La₂InSi₂ (P4/mbm, no. 127)
functional: r2SCAN meta-GGA
nearest-neighbour Si–Si distance: 2.36 Å
dNN(In–Si): 3.07 Å
dNN(La–Si): 3.16 Å

K₂(HF)₄(HF₂)F (P2₁/c, no. 14)
functional: r2SCAN meta-GGA
dNN(H–F): 0.97 Å
dNN(K–F): 2.68 Å

Y₅O₄(TeO₃)₂Cl₃ (C2/m, no. 12)
functional: r2SCAN meta-GGA
dNN(Te–O): 1.82 Å
dNN(Y–O): 2.14 Å
dNN(Y–Cl): 2.86 Å

PbScO₂F (P4mm, no. 99)
functional: r2SCAN meta-GGA
dNN(Sc–F): 2.03 Å
dNN(Sc–O): 2.08 Å
dNN(Pb–O): 2.42 Å

K₂AgU₂Se₆ (C2/m, no. 12)
functional: r2SCAN+rVV10
dNN(U–Se): 2.78 Å
dNN(Ag–Se): 2.92 Å
dNN(K–Se): 3.26 Å

Mg₃MoH₆ (R3̄, no. 148)
functional: r2SCAN meta-GGA
dNN(Mo–H): 1.83 Å
dNN(Mg–H): 1.95 Å

Fr₂KH₃ (Immm, no. 71)
functional: r2SCAN+rVV10
dNN(K–H): 2.85 Å
dNN(Fr–H): 3.09 Å

Na₂LaIrH₈ (P3̄m1, no. 164)
functional: r2SCAN meta-GGA
dNN(Ir–H): 1.67 Å
dNN(Na–H): 2.24 Å
dNN(La–H): 2.56 Å

MgGaSn2 (P4/mmm)
functional: r2SCAN meta-GGA
dNN(Ga–Sn): 3.14 Å
dNN(Mg–Sn): 3.17 Å

LaErTe₃ (Cmcm, no. 63)
functional: r2SCAN+rVV10
dNN(Er–Te): 2.95 Å
dNN(La–Te): 3.19 Å

Sr₂GaAl₃ (Pmm2, no. 25)
functional: r2SCAN meta-GGA
dNN(Ga–Al): 2.53 Å
nearest-neighbour Al–Al distance: 2.58 Å
dNN(Sr–Al): 3.49 Å
dNN(Sr–Ga): 3.51 Å

Ca₃In₄Sn (Cmcm, no. 63)
functional: r2SCAN meta-GGA
nearest-neighbour In–In distance: 2.88 Å
dNN(In–Sn): 2.90 Å
dNN(Ca–Sn): 3.28 Å
dNN(Ca–In): 3.39 Å

Am4O3Br4 (Pmm2)
functional: r2SCAN+rVV10
dNN(Am–O): 2.28 Å
dNN(Am–Br): 3.05 Å

ScHfSb (I4/mmm, no. 139)
functional: r2SCAN meta-GGA
nearest-neighbour Hf–Hf distance: 2.94 Å
dNN(Sc–Sb): 2.95 Å

MgSnF4 (Cmc21)
functional: r2SCAN meta-GGA
dNN(Mg–F): 1.90 Å
dNN(Sn–F): 2.11 Å

La2Co4GaAl (P-3m1)
functional: r2SCAN meta-GGA
dNN(Co–Al): 2.43 Å
dNN(Co–Ga): 2.43 Å
dNN(La–Co): 2.74 Å